DFT results

When the V$_{\mathrm{Hf}}$ defect in monoclinic HfO$_2$ (charge -1, spin 1/2, about C1 symmetry, nucleus: O with 1 O at 1.32 Å and 1 Hf at 2.73 Å, part of the defect and with the most spin) is calculated with DFT-HSE06 (remark: the state is in doubt), the ¹⁷O HFC principal value A$_{ii}$ (lowest in magnitude) is 56.3 MHz, the intermediate-magnitude principal value of the ¹⁷O hyperfine tensor is 60.1 MHz, the principal component of A(¹⁷O) with the largest absolute value is -273 MHz and the core correction A$_{1c}$ to the ¹⁷O Fermi-contact hyperfine coupling is 92.3 MHz.
When the reaction Si-H* + SiMe3Cl → Si-SiMe3* + HCl (ligand exchange on a hydrogen-ended surface) on silicon (100)-(2×1) surface, dimer dangling bonds each saturated by one H (1.18 nm² cell) is calculated with RPBE//r2SCAN+rVV10 (remark: not checked against measurements), the ΔE$_{ads}$ before reaction (negative if bound) is 0.29 eV, the ΔE$_{rxn}$ from the separated reactants to the separated products is 1.19 eV, the energy change from separated reactants to products still adsorbed on the surface is 1.76 eV and the ΔE$_{des}$ of the gaseous product is -0.57 eV.
When substitutional Li on the W site in amorphous WN (mean over sites) is calculated with DFT-r2SCAN (remark: not checked against measurements; a learned potential made the glass; only 1 site gave a value; sites were chosen for an easy hop of the host's atom), the binding energy with an adjacent tungsten vacancy, positive when binding is favorable is -0.78 eV.
When the P$_{\mathrm{Co}}$ defect in CoSi$_2$ (cobalt silicide) (Fm$\bar{3}$m) is calculated with DFT-r2SCAN, the ΔV$_{rel}$, 192-site supercell is 6.5 Å^3, the separation between the defect atom and its nearest Si neighbour is 2.46 Å and the QTAIM charge of the P defect atom is -1.66 e.
When anatase-phase TiO$_2$ in which 1 B and 1 Ta replace Ti atoms in a cell of 8 formula units (lowest arrangement found, stress-free, space group P1, the ideal anatase cell's axes a ≤ b) is calculated with r2SCAN+rVV10 (remark: not checked against measurements), the unit cell parameter a is 3.788 Å, the lattice parameter b is 3.797 Å, the c-axis lattice constant is 9.489 Å, the V$_{cell}$/Z is 34.10 Å^3 and the max(abs(α − 90°), abs(β − 90°), abs(γ − 90°)) is 1.5 °.
When the gas-phase ion-pair formation e⁻ + CF3CH=CF2 → CF3CHCF⁺ (rearranged) + F⁻ + e⁻ (parent molecule: 1,1,3,3,3-pentafluoropropene) is calculated with ωB97M-V//ωB97X-D3(BJ) (remark: not checked against measurements), the thermochemical threshold E$_{th}$(0 K) is 9.05 eV.
When one impact of a neutral 8 eV He atom on bare W(100) (incident along the normal, on a line that passes 0.53 Å from W at the top and 1.73 Å from W 1.5 Å below the top, slab at 0 K, depths below the host's highest atom, negative above it) is calculated with r2SCAN molecular dynamics (remark: one trajectory, not a mean), the instantaneous penetration depth of the projectile at 20.3 fs is -1.62 Å, the instantaneous penetration depth of the projectile at 23.9 fs is -2.06 Å, the instantaneous penetration depth of the projectile at 27.4 fs is -2.51 Å, the instantaneous penetration depth of the projectile at 30.8 fs is -2.97 Å and the instantaneous penetration depth of the projectile at 34.2 fs is -3.43 Å.
When the gas-phase dissociative ionization e⁻ + SnF4(NMe3) → SnF3(NMe3)⁺ + F + 2 e⁻ is calculated with B2GP-PLYP-D3(BJ)//ωB97X-D3(BJ) (remark: not checked against measurements), the thermochemical threshold E$_{th}$(0 K) is 11.93 eV.